DFT results

- PtCdPb (space group P4/nmm): PBE mean atomic volume 24.4 Å³/atom
- TaNb5N6 (space group Imm2), -1% uniaxial strain along [001]: PBEsol near-Fermi-level density of states (DOS, window half-width ≈ 0.4 eV) 0.145 states/eV per atom, E(ε) − E(0) 1.765 meV atom⁻¹, longitudinal stress in uniaxial tension (+) or compression (−) -5.175 GPa
- Zn5SSe4 (space group R3m), +1% biaxial strain in the (0001) plane: Stillinger-Weber (force field) E(ε) − E(0) 1.622 meV atom⁻¹, avg. in-plane stress (+ = tension) 1.165 GPa
- TiSi (space group Cmmm): PBE near-Fermi-level density of states (DOS, window half-width ≈ 0.2 eV) 0.560 states/eV per atom
- ZrWC (space group P3m1): SevenNet-0 (machine-learned potential) mean atomic volume 14.6 Å³/atom
- Co3NiSi4 (space group R3), +2.4% uniaxial strain along [0001], other dimensions held: AM05 near-Fermi-level density of states (DOS, window half-width ≈ 0.2 eV) 0.410 states/eV per atom, E(ε) − E(0) 7.463 meV atom⁻¹, longitudinal stress in uniaxial tension (+) or compression (−) 9.149 GPa
- Pt2NCl (space group P-4m2), +0.8% biaxial strain in the (001) plane: PBE E(ε) − E(0) 0.738 meV atom⁻¹, avg. in-plane stress (+ = tension) 1.082 GPa
- chalcopyrite CuGaSe2 (space group I-42d): PET-OMAD-S (machine-learned potential) (remark: without LO-TO splitting) maximum zone-center phonon frequency (no LO-TO splitting) 239 1/cm; vs measured: highest zone-centre phonon = 273 cm⁻¹ (chalcopyrite, single crystal, E mode, Raman)
- GaYN2 (space group R3m): PET-OMat-S (machine-learned potential) (remark: without LO-TO splitting) maximum zone-center phonon frequency (no LO-TO splitting) 610 1/cm
- TaOTe (space group Cmmm): SevenNet-0 (machine-learned potential) (remark: doubtful: it relaxed to a cell whose proportions differ from the given one's by over 8%) mean atomic volume 18.2 Å³/atom
- Lu3Co11B4 (space group P6/mmm): PBE max. atomic spin moment m_s 1.580 μB
- fcc Mg: EAM (force field) longitudinal wave speed c_L in a polycrystal 5.571 km s⁻¹, polycrystalline shear wave velocity 2.908 km s⁻¹, θ_D from elastic constants 339.9 K; vs measured: Mg (P63/mmc): longitudinal speed of sound = 5823 m/s (293 K), transverse speed of sound = 3050 m/s (mean value), Debye temperature = 396 K (calorimetric, low-temperature specific heat)
- W2SeO9 (space group Cmmm): PET-OMAD-S (machine-learned potential) mean atomic volume 14.0 Å³/atom
- GaAlP2 (space group P-4m2): GFN1-xTB (tight binding) G_Hill 36.13 GPa, VRH Young's modulus 92.36 GPa, C11 123.2 GPa, C12 32.48 GPa, C13 52.87 GPa, C33 102.1 GPa
- Hf2SnSiO8 (space group I-4m2): PBE m_e* 0.55 m₀
- Ag3AuIn4N4I4 (space group C2), +1.2% uniaxial strain along [010]: PET-OMat-S (machine-learned potential) E(ε) − E(0) 0.434 meV atom⁻¹, longitudinal stress in uniaxial tension (+) or compression (−) 0.460 GPa